Calculated properties

crystal & symmetry & system & theory & calculated band gap E$_{g}$ [eV] \\
\hline
TlHClBr & Cm & (010) surface, 15.0 Å film & HSE06 & 4.39 \\
Rh$_{2}$BaGeP & - & film with its surfaces parallel to the (100) planes, thickness of about 8 Å, with substitution of the outermost Rh by Ir & HSE06 & 0.00 \\
(101) Al$_{4}$Mo surface & I4/m, no. 87 & 12.4 Å thin film & HISS & 0.00 \\
(010) Al$_{3}$InP$_{2}$As$_{2}$ surface & Cm, no. 8 & 6.0 Å thin film & N12-SX & 1.01 \\